Compound  Case  Method  Remark  Result
CH3 on Si(111) whose top Si atoms each carry one H  non-dissociative adsorption, θ = 0.87 nm⁻²  r²SCAN+rVV10  at best metastable, as a reacted form is lower in r2SCAN+rVV10; a bond of the surface opens  d_min(C_ads-Si_surf) 1.89 Å; largest adsorption-induced change in C-H bond length 0.015 Å
CH2CHCH at Ni-terminated Ni2Si(100) (δ phase, b < a < c axis convention) precovered by 15.3 Si per nm²  slab cell with a surface area of 1.05 nm²  rev-vdW-DF2  the surface itself rearranges  d_min(C–Si), adsorbate C to surface Si 1.91 Å; maximum C–H bond distance in the adsorbate 1.11 Å; longest intra-adsorbate C-C bond length 1.56 Å
cyclo[CCHCHCHCH] adsorbed on Si-terminated IrSi(011) (axes b < a < c) precovered with 15.3 Si per nm²  slab cell with a surface area of 1.57 nm²  rev-vdW-DF2  the surface itself rearranges; an adsorbed state may be short-lived; the layer is metastable  d_min(C–Si), adsorbate C to surface Si 1.86 Å; longest intra-adsorbate C-C bond length 1.50 Å; maximum C–H bond distance in the adsorbate 1.10 Å